zinc-blende GaSb (F-43m), C on Sb's site, charge -1, no free-carrier scattering, 1e20 defects/cm³ by PBEsol (partly with r2SCAN force constants) + T-matrix and Boltzmann transport (remark: the same calculation in r2SCAN missed its lab check on dopants that give free carriers; the host's gap nearly or wholly closes in this functional) => average phonon-defect scattering rate at 0.5 THz due to the mass difference only 0.052 ns⁻¹, average phonon-defect scattering rate at 1 THz due to the mass difference only 0.94 ns⁻¹, average phonon-defect scattering rate at 1.5 THz due to the mass difference only 8.7 ns⁻¹, average phonon-defect scattering rate at 2 THz due to the mass difference only 33 ns⁻¹, average phonon-defect scattering rate at 3 THz due to the mass difference only 17 ns⁻¹
a-HfO$_2$ slab with 6.7 surface OH per nm², H2 adsorbed on a full inhibitor layer of trimethoxy(propyl)silane (bound by Si(nPr)(OMe)3 + H* → SiC5H13O2* + CH4O; 2.5 per nm²), supercell area of 1.19 nm² by HSE06-D3(BJ)//r2SCAN+rVV10 (remark: r2SCAN+rVV10 missed its lab check on layers' densities and losses; one patch of a glass that a learned potential made; the reference surface relaxed to a lower form) => molecular adsorption energy (negative if bound) -0.06 eV